Simulation summary

## Hf$_{2}$ThO$_{6}$(201) surface (space group Pnma), against: GaN
band alignment (HSE06, as a correction to r²SCAN) results
remark: about 0.7 eV more on a face of like energy
barrier for holes from GaN by HSE06: 0.72 eV
limiting barrier from GaN by HSE06 at the most stable face: 0.72 eV

## Sr2HfGeO6 (space group I4/m), (001) surface
band alignment (HSE06, as a correction to r²SCAN) results
remark: from the mean of two faces 2.0 eV apart; about 1.9 eV more on a face of like energy
barrier for holes from GaN by HSE06: -0.57 eV
limiting barrier from GaN by HSE06 at the most stable face: -0.57 eV

## HfSr$_{2}$SiO$_{6}$(100) surface (space group Fm-3m)
band alignment (HSE06, as a correction to r²SCAN) results
remark: from the mean of two faces 2.3 eV apart; about 0.9 eV more on a face of like energy
barrier for holes from GaN by HSE06: -0.74 eV
limiting barrier from GaN by HSE06 at the most stable face: -0.74 eV